Calculated properties

Task: estimate the r2SCAN on HSE06 geometries result for the Bi–Te complex (BiSi–TeSi) in c-Si (charge 0, spin 1/2, about C3v symmetry, nucleus: Te with 3 Si at 2.57 to 2.58 Å and 1 Bi at 3.21 Å, part of the defect, 2.57 Å from the atom with the most spin) (remark: probably depends on the cell's size; the isotropic part lacks core polarization; in a test radical the isotropic part was over 25% off the all-electron value).
Answer: ¹²⁵Te isotropic hyperfine parameter a -1868 MHz and anisotropic ¹²⁵Te hyperfine constant b (A∥ = a + 2b) -55.8 MHz